Computed values

AgHg2Ga (space group R3m) by r²SCAN => near-Fermi-level density of states (DOS, window half-width ≈ 0.2 eV) 0.293 states/eV per atom, ⟨vF⟩ 9.296 10⁵ m/s
Hf2IrRh (space group Fm-3m, #225), on the lattice of Y2IrRh by HSE06 => near-Fermi-level density of states (DOS, window half-width ≈ 0.2 eV) 0.659 states/eV per atom, ⟨vF⟩ 5.430 10⁵ m/s
Cu3Ni2Zr (space group P6/mmm, #191), on the lattice of ZrNi2Zn3 by r2SCAN+rVV10 => near-Fermi-level density of states (DOS, window half-width ≈ 0.2 eV) 0.572 states/eV per atom, maximum atom-resolved spin moment 0.000 Bohr magnetons
BaCd3S4 (space group P4/mmm), at 2 GPa by BEEF-vdW => near-Fermi-level density of states (DOS, window half-width ≈ 0.2 eV) 0.196 states/eV per atom
AlCuRhTi (space group F-43m, #216) by r2SCAN+rVV10 => near-Fermi-level density of states (DOS, window half-width ≈ 0.2 eV) 0.742 states/eV per atom, ⟨vF⟩ 3.092 10⁵ m/s, orientationally averaged unscreened plasma frequency 3.919 eV, direction-averaged ρλ 10.68 10⁻¹⁶ Ω m²
Au2GaMn (space group Fm-3m, #225) by HSEsol => near-Fermi-level density of states (DOS, window half-width ≈ 0.2 eV) 0.282 states/eV per atom, spin polarization near EF -20.58 %, maximum atom-resolved spin moment 4.425 Bohr magnetons
AlGe3Ni4 (space group Im-3m, #229) by LDA => near-Fermi-level density of states (DOS, window half-width ≈ 0.2 eV) 0.433 states/eV per atom
LaPtSn (space group P-6m2) by LDA => near-Fermi-level density of states (DOS, window half-width ≈ 0.2 eV) 0.498 states/eV per atom, ⟨vF⟩ 4.467 10⁵ m/s
AuMg4Tl (space group I422, #97) by r2SCAN+rVV10 => near-Fermi-level density of states (DOS, window half-width ≈ 0.2 eV) 0.319 states/eV per atom
B2Re (space group R-3m, #166), -1.6% biaxial strain in the (10-10) plane by PBEsol => near-Fermi-level density of states (DOS, window half-width ≈ 0.2 eV) 0.269 states/eV per atom, E_strain 10.72 meV per atom, average of the two in-plane principal stresses (tension taken as positive) -12.43 GPa
NbMoS3Se (space group P3m1) by PBEsol => near-Fermi-level density of states (DOS, window half-width ≈ 0.2 eV) 0.503 states/eV per atom
CoP2RuTi (space group I-4m2, #119), on the lattice of ScRuCoP2 by HSE06 => near-Fermi-level density of states (DOS, window half-width ≈ 0.2 eV) 0.365 states/eV per atom
RuSi (space group Pnma, #62) by TPSS => near-Fermi-level density of states (DOS, window half-width ≈ 0.2 eV) 0.675 states/eV per atom
RuRhGa2 (space group Fm-3m) by HISS => near-Fermi-level density of states (DOS, window half-width ≈ 0.2 eV) 0.180 states/eV per atom
CuGe2MnY (space group I-4m2, #119) by PBEsol+SOC => near-Fermi-level density of states (DOS, window half-width ≈ 0.2 eV) 0.530 states/eV per atom, maximum atom-resolved spin moment 2.894 Bohr magnetons, maximum absolute site-resolved orbital moment m_orb 0.014 Bohr magnetons
GaSb (space group Fm-3m, #225) by MS2 => near-Fermi-level density of states (DOS, window half-width ≈ 0.2 eV) 0.559 states/eV per atom, ⟨vF⟩ 11.76 10⁵ m/s
In2Al2PSb3 (space group R3m), -3% biaxial strain in the (0001) plane, other dimensions held by r²SCAN => near-Fermi-level density of states (DOS, window half-width ≈ 0.2 eV) 0.031 states/eV per atom, E_strain 22.35 meV per atom, average of the two in-plane principal stresses (tension taken as positive) -4.277 GPa
Ir2Nb (space group Cmcm, #63) by BEEF-vdW => near-Fermi-level density of states (DOS, window half-width ≈ 0.2 eV) 0.769 states/eV per atom
SrLaSi2 (space group Pmc21) by r2SCAN+SOC => near-Fermi-level density of states (DOS, window half-width ≈ 0.2 eV) 0.768 states/eV per atom
F6FeNb (space group Fm-3m, #225) by LDA => near-Fermi-level density of states (DOS, window half-width ≈ 0.2 eV) 0.544 states/eV per atom, spin polarization near EF -99.99 %, maximum atom-resolved spin moment 3.530 Bohr magnetons
Al6Ge2Rh (space group P-62m, #189) by OFR2 => near-Fermi-level density of states (DOS, window half-width ≈ 0.2 eV) 0.190 states/eV per atom
Au3Ni (space group P6_3/mmc, #194) by r2SCAN+rVV10 => near-Fermi-level density of states (DOS, window half-width ≈ 0.2 eV) 0.558 states/eV per atom
Cd3MgS2Se2 (space group R-3m, #166) by PBEsol => near-Fermi-level density of states (DOS, window half-width ≈ 0.2 eV) 0.067 states/eV per atom
Au6Pd (space group P4/mmm, #123) by r²SCAN => near-Fermi-level density of states (DOS, window half-width ≈ 0.2 eV) 0.276 states/eV per atom